compound	system	method	remark	shortest Hf–O bond length [Å]	max. Hf-O bond distance [Å]	Hf–Cl bond length to the adsorbate [Å]
hydroxylated monoclinic HfO2(001), with 7.6 bridging OH per nm²	surface Hf atom (bonded to 6 O, and to Cl of the adsorbate; 1.1 Å below the adsorbate-free surface's top heavy atom) beside the adsorbed product of the step O-H* + TaCl5 → O-TaCl4* + HCl, coverage 0.95 per nm²	r2SCAN+rVV10	the product may have lower forms	2.05	2.22	2.73